According to RPBE//rev-vdW-DF2, a single Cl atom bound to the Al/Ni-terminated NiAl(110) slab already carrying 22.4 extra Ni adatoms per nm² (periodic surface cell of 0.94 square nanometres) (remark: the same calculation in rev-vdW-DF2 missed its lab check on clean surfaces; the surface itself rearranges; the layer rearranges into a lower form than its reference) has an adsorption energy E_ads (negative = bound) of -3.84 eV and a change in adsorbate binding energy from the clean surface (positive = weakened, negative = strengthened) of -1.07 eV.

According to rev-vdW-DF2, atomic I on MeCp-precovered (1.9 nm⁻²) Ir(111) (periodic surface cell of 1.61 square nanometres) (remark: this method missed its lab check on clean surfaces) has an adsorption energy E_ads (negative = bound) of -2.92 eV.

At the RPBE//rev-vdW-DF2 level, an adsorbed I atom on the Si-terminated CoSi2(111) surface precovered with 1.8 PF3/nm² (periodic surface cell of 1.12 square nanometres) (remark: the same calculation in rev-vdW-DF2 missed its lab check on clean surfaces) shows an adsorption energy E_ads (negative = bound) of -1.87 eV and a change in adsorbate binding energy from the clean surface (positive = weakened, negative = strengthened) of 0.10 eV.

According to optB88-vdW//rev-vdW-DF2, Mo((CH3)3CN)2(N(CH3)2)2 adsorbed on Mo(110) precovered with 14.3 Al per nm² (periodic surface cell of 1.75 square nanometres) (remark: the same calculation in rev-vdW-DF2 missed its lab check on clean surfaces) has an adsorption energy E_ads (negative = bound) of -2.21 eV and a change in adsorbate binding energy from the clean surface (positive = weakened, negative = strengthened) of 2.47 eV.